r²SCAN+rVV10 shifted to the HSE06 gap predicts that BiBr4I (C2/c) has a real part of the refractive index for E ∥ b at 589 nm of 2.17, a n(589 nm) at 40° from c of 2.17 and a refractive index at 589 nm in a direction 43° from the a axis of 2.81. r²SCAN+rVV10 shifted to the HSE06 gap gives C6H2ClLi2N9 (P1) a n(589 nm) for E ⊥ bc of 1.58, a n(589 nm) at 25° from c of 2.19 and an index of refraction at 589 nm along a principal axis tilted 55° from b of 2.28. r²SCAN shifted to the HSE06 gap gives AsLi2NaS4 (Pmn2_1) an index of refraction for a-polarized light (589 nm) of 2.14, a real part of the refractive index for E ∥ b at 589 nm of 2.15 and an index of refraction along c at a wavelength of 589 nm of 2.13. r²SCAN+rVV10 shifted to the HSE06 gap gives C8H12CdN10O2 (Cc) a refractive index at 589 nm in a direction 11° from the a axis of 1.55, a real part of the refractive index for E ∥ b at 589 nm of 1.73 and a n(589 nm) at 33° from c of 1.78. r²SCAN shifted to the HSE06 gap predicts that AgAuO4Sr2 (C2/m) has a n(589 nm) at 24° from c of 2.08, a refractive index at 589 nm in a direction 26° from the a axis of 2.51 and a real part of the refractive index for E ∥ b at 589 nm of 2.81. r²SCAN shifted to the HSE06 gap+SOC gives Cl3FPb2 (C2/m) a n(589 nm) at 4° from c of 2.09, a real part of the refractive index for E ∥ b at 589 nm of 2.11 and a n (λ = 589 nm, E nearly ⊥ bc) of 2.11. r²SCAN+U+rVV10 shifted to the HSE06 gap predicts that Cl12Mn5Zn (C2/m) has a refractive index at 589 nm normal to the ab plane of 1.82, an index of refraction for a-polarized light (589 nm) of 1.87 and a real part of the refractive index for E ∥ b at 589 nm of 1.87. r²SCAN+rVV10 shifted to the HSE06 gap predicts that BaBi2Mg2 (Fddd) has an index of refraction for a-polarized light (589 nm) of 4.26, a real part of the refractive index for E ∥ b at 589 nm of 3.94 and an index of refraction along c at a wavelength of 589 nm of 4.56. r²SCAN shifted to the HSE06 gap gives LaLi2O4Tl (I-42m) a n(E ⊥ c) at 589 nm of 2.15 and an index of refraction along c at a wavelength of 589 nm of 2.16. r²SCAN+rVV10 shifted to the HSE06 gap gives CrS4V (C2) a refractive index at 589 nm in a direction 37° from the a axis of 3.09, a n(589 nm) at 27° from c of 3.57 and a real part of the refractive index for E ∥ b at 589 nm of 3.90. r²SCAN+U+rVV10 shifted to the HSE06 gap gives TlCuCoCl4 (I-4) a n(E ⊥ c) at 589 nm of 1.99 and an index of refraction along c at a wavelength of 589 nm of 1.87. r²SCAN+rVV10 shifted to the HSE06 gap gives Cs2Pb2Te6U (C2/m) a principal refractive index at 589 nm (axis nearly normal to the ab plane) of 2.78, a real part of the refractive index for E ∥ b at 589 nm of 3.55 and a refractive index at 589 nm in a direction 9° from the a axis of 3.73.